DFT results

| Formula | Case | Functional | Effective coordination of Sr atoms | Mean interatomic distance from Sr to its bonded neighbors [angstrom] | Effective coordination of Zr atoms | Mean interatomic distance from Zr to its bonded neighbors [angstrom] | Effective coordination of O atoms | Mean interatomic distance from O to its bonded neighbors [angstrom] |
|---|---|---|---|---|---|---|---|---|
| orthorhombic Pca2_1 ZrO₂:Sr (3.12% of cation sites) with compensating vacancies on 1.56% and additional uncompensated vacancies on 3.12% of the O sites | stress-free, one quasi-random Zr31SrO61 cell | r²SCAN+rVV10 | 6.2 | 2.443 | 6.4 | 2.140 | 3.3 | 2.142 |